| formula | space group | system | method | remark | surface energy per unit area [J m-2] |
|---|---|---|---|---|---|
| TiV3 | P4/nmm, #129 | (100) surface plane, 8.9 Å thick film | r2SCAN | - | 2.31 |
| Mg5ZnGa6 | Immm, #71 | (001) surface plane, 6.3 Å thick film | PBEsol | - | 0.78 |
| K4HgP2 | R-3m, #166 | (11-20) surface plane, 14.0 Å thick film | r2SCAN | - | 0.33 |
| TiAlV2C4 | C2/m, #12 | (010) surface plane, 7.4 Å thick film | r2SCAN-L | doubtful: it includes the strain energy of another functional's geometry | 3.06 |